Simulation summary

According to r2SCAN meta-GGA, SiC (P63/mmc) has a DOS within ~0.2 eV of EF of 0.087 states/eV per atom.
At the DFT (PBEsol) level, Al3 Cu1 Ir1 (P3m1) ((10-10) in-plane biaxial strain of -2.4%) shows a DOS within ~0.2 eV of EF of 0.206 states/eV per atom.
At the MS2 level, B2 MgSc (under uniaxial strain of -1.6% in the [110] direction) shows a DOS within ~0.2 eV of EF of 1.053 states/eV per atom and an average vF of 3.602 10⁵ m/s.
At the DFT-LDA level, a 2D form of Te2 V1 (remark: doubtful) shows a DOS within ~0.2 eV of EF of 0.768 states/eV per atom and a DOS spin polarization near EF of -18.50 %.
According to revPBE, Nb1 P1 (F-43m) has a DOS within ~0.2 eV of EF of 1.116 states/eV per atom, an average vF of 2.854 10⁵ m/s and a total energy with respect to the I41md structure of 915.2 meV per atom.
At the DFT (PBEsol) level, gamma-TiH (P42/mmc) (pressurized to 5 GPa) shows a DOS within ~0.2 eV of EF of 0.549 states/eV per atom and an average vF of 2.646 10⁵ m/s.
At the DFT (PBEsol) level, KCu4As2 (R-3m) (+3% biaxial strain in the (0001) plane, other dimensions held) shows a DOS within ~0.2 eV of EF of 0.326 states/eV per atom.
At the r2SCAN meta-GGA level, Sn (R-3) shows a DOS within ~0.2 eV of EF of 0.138 states/eV per atom and a total energy with respect to the P63/mmc structure of 82.23 meV per atom.
According to r2SCAN meta-GGA, Ta (Im-3m) has a DOS within ~0.2 eV of EF of 1.255 states/eV per atom and an average vF of 6.178 10⁵ m/s.
According to DFT (PBEsol), Ag1 Al1 Cu1 (I4mm) (pressurized to 16 GPa) has a DOS within ~0.2 eV of EF of 0.211 states/eV per atom and an average vF of 10.94 10⁵ m/s.
At the rev-vdW-DF2 level, Mo1 Se3 Ta1 Te1 (P3m1) (under uniaxial strain of -1% in the [1-100] direction) shows a DOS within ~0.2 eV of EF of 0.618 states/eV per atom, an energy relative to the unstrained structure of 0.978 meV per atom and a uniaxial stress σ (positive in tension) of -1.159 GPa.
At the DFT (PBE) level, Hf2 Rh3 Zn3 (P4mm) shows a DOS within ~0.2 eV of EF of 0.456 states/eV per atom.
At the DFT-LDA level, CaTl2Si2 (P4mm) (on the lattice of CaIn2Si2) (remark: doubtful: the k-mesh, or the interpolation on it, may be too coarse) shows a DOS within ~0.2 eV of EF of 0.184 states/eV per atom.
According to DFT (PBEsol), Au2 Eu1 Sn1 (Fm-3m) ((110) in-plane biaxial strain of +1.2%) (remark: doubtful) has a DOS within ~0.2 eV of EF of 1.050 states/eV per atom and a DOS spin polarization near EF of 65.49 %.
At the PBE+D4+U level, Cu1 O2 Tl1 (P4/mmm) (at 12 GPa, starting from the P4mm structure) shows a DOS within ~0.2 eV of EF of 0.298 states/eV per atom and an average vF of 5.914 10⁵ m/s.
At the DFT (PBE) level, Pt2Ru3 (I4/mmm) shows a DOS within ~0.2 eV of EF of 1.151 states/eV per atom.
According to revPBE, Ba1 Bi2 Pd2 (P4/mmm) has a DOS within ~0.2 eV of EF of 0.486 states/eV per atom.
At the PW91 level, AgAuO (P4/mmm) (at 2.5 GPa) shows a DOS within ~0.2 eV of EF of 0.230 states/eV per atom and an average vF of 7.676 10⁵ m/s.
According to DFT (PBEsol), Nb2 W3 (I4/mmm) (in the W3Mo2 lattice) has a DOS within ~0.2 eV of EF of 0.501 states/eV per atom, a polarization-averaged intraband plasma energy of 7.745 eV, a Drude ħω_p (ab-plane component) of 7.941 eV, a ħω_p,c of 7.338 eV, a bulk resistivity × MFP, directional mean of 7.443 10⁻¹⁶ Ω m² and a ρ0λ within the basal plane of 7.021 10⁻¹⁶ Ω m².
According to LAK, Fe1 P1 Pt1 (P-62m) has a DOS within ~0.2 eV of EF of 0.320 states/eV per atom, a DOS spin polarization near EF of 32.87 % and a largest on-site spin moment of 3.070 μB.
At the DFT-LDA level, BeGeBi2 (R3m) shows a DOS within ~0.2 eV of EF of 0.161 states/eV per atom and an average vF of 6.665 10⁵ m/s.
According to r2SCAN meta-GGA, In1 Li2 Pd1 (F-43m) has a DOS within ~0.2 eV of EF of 0.357 states/eV per atom and an average vF of 9.257 10⁵ m/s.
According to TPSS, TiMoN2 (P-6m2) (-1.5% biaxial strain in the (0001) plane, other dimensions held) has a DOS within ~0.2 eV of EF of 0.499 states/eV per atom.
At the DFT (PBEsol) level, Ti2MoN3 (I4/mmm) shows a DOS within ~0.2 eV of EF of 0.527 states/eV per atom.
At the DFT (PBE) level, MnFeNi6 (P4/mmm) (-1.2% biaxial strain in the (110) plane) shows a DOS within ~0.2 eV of EF of 0.715 states/eV per atom, a DOS spin polarization near EF of -38.73 %, a largest on-site spin moment of 3.251 μB, an energy relative to the unstrained structure of 4.492 meV per atom and an average of the two in-plane principal stresses (tension taken as positive) of -4.848 GPa.
According to WC, C5 Ta3 W2 (R-3m) (pressurized to 4 GPa) (remark: doubtful) has a DOS within ~0.2 eV of EF of 0.323 states/eV per atom.
According to DFT (PBEsol), Ag2 Au3 Sn1 (C2/m) has a DOS within ~0.2 eV of EF of 0.230 states/eV per atom.
According to DFT (PBEsol), CsCl-type MgAg (+1.5% (111) biaxial strain, out-of-plane dimension fixed) has a DOS within ~0.2 eV of EF of 0.291 states/eV per atom, an average vF of 12.80 10⁵ m/s, an energy relative to the unstrained structure of 4.458 meV per atom and an average of the two in-plane principal stresses (tension taken as positive) of 2.606 GPa.
According to DFT-LDA, PdSTe (P3m1) (on the lattice of HfSTe) has a DOS within ~0.2 eV of EF of 0.426 states/eV per atom and an average vF of 2.955 10⁵ m/s.
According to optB88-vdW, Mo3 Nb1 (Cmmm) (under uniaxial strain of -2% in the [010] direction) has a DOS within ~0.2 eV of EF of 0.537 states/eV per atom, an average vF of 6.994 10⁵ m/s, an energy relative to the unstrained structure of 5.651 meV per atom and a uniaxial stress σ (positive in tension) of -5.531 GPa.
At the r2SCAN meta-GGA level, a 2D form of Nb1 S1 Se1 (in the MoSSe lattice) shows a DOS within ~0.2 eV of EF of 0.862 states/eV per atom.
According to DFT (PBEsol), Al1 Mn2 Sb1 (P21) (under uniaxial strain of -1% in the [001] direction) has a DOS within ~0.2 eV of EF of 0.525 states/eV per atom, a DOS spin polarization near EF of -40.04 % and a largest on-site spin moment of 2.392 μB.